{"compound": "monoclinic La9O20", "space_group": "Cm", "method": "DFT (r2SCAN)", "density [g/cm3]": 5.73, "energy above the lowest-energy combination of other phases [meV atom⁻¹]": 52, "crystal binding energy relative to isolated atoms [eV per atom]": 6.05}
{"compound": "monoclinic Mo36N19", "space_group": "C2/m", "method": "DFT (r2SCAN)", "shear modulus G [GPa]": 112, "Young's modulus of elasticity [GPa]": 300}
{"compound": "orthorhombic Ga2SnTa5", "space_group": "Fmmm", "method": "DFT (r2SCAN)", "shear modulus G [GPa]": 87, "Young's modulus of elasticity [GPa]": 226}
{"compound": "(11-2) monoclinic copper(II) bisulfate surface", "space_group": "P2_1/c", "method": "r2SCAN+U+rVV10", "IP [eV]": 8.31}